formula & space group & system & method & magnetic moment of Mo [μB] \\
\hline
Cu & Fm-3m & solute Mo on the (111) surface, unreconstructed, with the A step (close-packed, with a square microfacet), on the vicinal (557) surface with terraces 12.4 Å wide, one Mo per 7.6 Å of step, with Mo in place of a step-edge Cu atom & GGA-PBEsol & 2.1 \\